Formula, Space group, System, Method, Remark, Result
Ru₂Al₃, I4/mmm, "bound Br–vacancy pair, with the vacancy on the Al site,, lowest-energy Al site, Br coordinated by 5 Ru and 5 Al", DFT-r2SCAN, "not checked against measurements; the small cell strains the interstitial, raising its energy", "E_b of interstitial Br to the vacancy (no ZPE, E_b > 0 for attraction) 6.04 eV; interstitial Br–vacancy binding energy including zero-point energy (positive = attractive) 6.05 eV"
an intermediate of the gas-phase ligand exchange GaH(C2H5)2 + BH3 → GaH2(C2H5) + BH2CH2CH3, -, "singlet, with both the old and the new bonds", ωB97X-D3(BJ), -, "ΔS(298 K, 1 bar) relative to separated reactants -163.3 J/(mol K); length of the additional Ga-B bond between the two reactants 2.22 angstrom; Ga-B Mayer bond order (extra bond between the reactants) 0.31; Σq_Hirshfeld (atoms of reactant 1) 0.25 e"
amorphous phase of TiSi₂O₆, -, "one Ne atom, at one cell's bottleneck, in a ring of 3 Ti, 4 Si and 7 O atoms, centred 2.04 Å from the nearest atom of the undisturbed glass, closest contact Ne to O 2.32 Å", PBE0-D3(BJ) on r2SCAN+rVV10 geometries, not checked against measurements; a learned potential made the glass, "E_TS − E_gas for permeation (TS: highest point of the easiest path through the glass, gas: free-gas reference state) 0.48 eV; overall diffusion barrier along the optimal minimum-energy path (MEP) through the glass, referenced to the lowest-energy site 0.58 eV"
monoclinic HfO₂, -, "Ba–Ta complex (Ba_Hf–Ta_Hf), charge -2, spin 1/2, about C1 symmetry, nucleus: O with 3 Hf at 2.02 to 2.40 Å, 1 O at 2.32 Å and 1 Ta at 2.35 Å, 2.35 Å from the atom with the most spin", DD-PBE0 on HSE06 geometries, -, a_iso(¹⁷O) -0.41 MHz; ¹⁷O anisotropic hfi parameter (A∥ − a)/2 -2.98 MHz; ¹⁷O quadrupole coupling constant 1.76 MHz; net unpaired spin inside the atomic Voronoi polyhedron 0.033 electrons
(101) surface of α-cristobalite SiO₂ with 4.9 Q³ silanols per nm², -, "reaction Y-O-H* + Ti(OMe)4 → Y-O-Ti(OMe)3* + MeOH (next cycle's ligand exchange; following O-H* + YCp3 → O-Y(C5H5)2* + CpH and then O-Y(C5H5)2* + H2O → O-Y(C5H5)(OH)* + CpH and then O-Y(C5H5)(OH)* + H2O → O-Y(OH)2* + CpH; the grafted Y is bonded to three O and one OH of the surface), slab area 1.63 nm² per cell", HSE06-D3(BJ)//r2SCAN+rVV10, "a surface group had already gained or lost an atom, unlike in the equation; the reference surface relaxed to a lower form; the starting fragment isn't quite the equation's", "computed E_gap (thin slab, incl. surface states, before reaction) 6.47 eV; slab HOMO energy vs. vacuum before reaction -7.66 eV; E_LUMO − E_vac of the slab before reaction -1.19 eV; computed electronic gap of the thin slab model with its surface states in the TS structure 5.94 eV; computed energy gap of the reacted thin slab including surface states once any gaseous product has left 6.22 eV; slab HOMO energy vs. vacuum after reaction (any gas-phase product removed) -7.56 eV"
third intermediate in the aqueous cleavage of the Si-Si bond of SiH2F-SiH3 (a cluster model of silicon) by NH2O⁻, -, "3 further explicit waters, etchant at 1 mol/L, associative path; at this point: with the bond broken and a new group on the center", B3LYP-D4/C-PCM, -, silicon–silicon separation along the bond to the leaving group 5.765 angstrom
(CH₃)₃CNH₂* → CH₃C(CH₂)(CH₃)NH₂* + H* step on Mo(110) with a PhCH3 precoverage of 1.1 nm⁻², -, cell cross-section 1.75 nm^2, harmonic transition-state theory on r2SCAN+rVV10//rev-vdW-DF2, "the same calculation in rev-vdW-DF2 missed its lab check on clean surfaces' barriers; any barrier to entering the layer is left out; may be too fast, as any rise to the separated fragments isn't counted", "log10 of the reactive sticking probability at 300 °C, assuming no blocking by the layer 0.0"
the reaction cyclo[CH(SiH3)CHCHCHCH]* → (Cp)* + SiH3* on Si-terminated HfSi(210) (axes b < c < a), -, -, harmonic transition-state theory on RPBE//rev-vdW-DF2, -, "log10 of the forward rate coefficient in s⁻¹ at 200 °C 9.2; log10 of the forward rate coefficient in s⁻¹ at 300 °C 9.9; log10 of the forward rate coefficient in s⁻¹ at 400 °C 10.5; lg(k_rev/s⁻¹) at 300 °C, site-normalised, unit coverages 4.4; log10 of the reactive sticking probability at 300 °C -3.7"